Calculated properties

1. indium(I) sulfide in Pn-3m: PET-MAD-S 1.6 (machine-learned potential) atomic volume 39.4 Å³/atom
2. ordered Ge0.5Si0.5O2 in Pmma: rigid-ion Morse (force field) atomic volume 18.9 Å³/atom